First-principles data

LAK on r²SCAN geometries run on non-crystalline In–Ga–Zn oxide with [In]:[Ga]:[Zn] = 1:1:4, O atom (neighbours Zn at 1.94 Å (which has 4 O), Zn at 2.07 Å (4 O), Zn at 2.10 Å (4 O), In at 2.18 Å (4 O); 1.91 Å from the defect) at an O vacancy holding one H (charge -1; as H on metal; the missing O was bonded to 4 Zn; nearest metals Zn at 1.9 Å, Zn at 2.1 Å, Zn at 2.1 Å, Zn at 2.8 Å and Zn at 3.0 Å) (remark: such values missed their lab check; a learned potential made the glass; it may ionize in a larger cell; metals trap two of the electrons, and in HSE06 such forms are almost never as stable as charge +1; the sign means little, as η is near 1) finished: nuclear quadrupole coupling constant C_Q of ¹⁷O = -2.91 MHz, quadrupolar asymmetry = 0.96
rev-vdW-DF2 run on RhCl(PF3)2(ads) on Cl-precovered Rh(111) with an Cl areal density of 6.4 × 10^14 cm⁻², lateral cell area: 1.57 nm² (remark: this method missed its lab check on clean surfaces; it may split as it lands) finished: weakening of adsorption relative to the clean surface (positive if weaker) = 1.41 eV
r2SCAN run on silica [P3121], alpha-quartz form, [0001] tensile test, cell otherwise relaxed (remark: past the first instability in r2SCAN) finished: min. phonon freq. (47.5% tensile strain, small-supercell q-points, excl. Γ acoustic modes, imaginary if < 0) = -2.33 THz
r2SCAN run on a C dangling bond (backed by three Si) near the interface of SiO2 on the polar faces of 4H-SiC (model 3), 1.0 Å into the 4H-SiC from interface 2, the C face, (000-1), of 4H-SiC against SiO2, Fermi level at the VBM of 4H-SiC, against H2 molecules (remark: one site in one model; not checked against measurements) finished: ΔEf (q = 0) from the H-terminated site = 2.13 eV, ΔEf (q = -1) from the H-terminated site = 3.61 eV